Computed values

According to a mean-field microkinetic model on RPBE//rev-vdW-DF2 (worse than guessing on published processes), thermal ALD of Ru on Ru(0001) from RuCp2, then N2H4 (doses: 10 Pa for 2 s then 100 Pa for 10 s, with 5 s purges) (remark: this model missed its lab check; the model has no sink for the precursor's carbon, so any that stays limits growth; no growth of Ru; that may be false, as this functional puts deposition too far uphill) has a net Ru deposition per ALD cycle at 100 °C of 0.00 atoms/nm², a net Ru deposition per ALD cycle at 200 °C of 0.00 atoms/nm², a net Ru deposition per ALD cycle at 300 °C of 0.00 atoms/nm² and a net Ru deposition per ALD cycle at 400 °C of 0.00 atoms/nm².